Computed values

DD-PBE0 on HSE06 geometries run on BN (F-43m), C on B's site next to C on B's site, charge +1, spin 1/2, about Cs symmetry finished: net spin on all the B atoms = 0.15 electrons, net spin on all the C atoms = 0.61 electrons, net spin on all the N atoms = 0.24 electrons